We ran DFT-HSE06 on interstitial N atom in the vicinity of the SiO$_2$/Si$_3$N$_4$ interface (amorphous SiO$_2$ layer, 1.7 Å away from interface 1, bonded to 3 silicon atom(s) when the charge is +1 and 2 when it is -3) (remark: one site in one model; one charge is only metastable; includes a wider rearrangement of the stack; the defect moves or rebonds away from this site; not converged with the cell's size; this method missed its lab check) and found that its E − E$_V$ of amorphous Si$_3$N$_4$ for the vertical +1 → 0 transition is 1.29 eV, its E$_{rel}$ (q: +1 → 0, after the vertical transition) is 1.40 eV and its ΔQ (+1/0) is 2.0 amu^½ Å.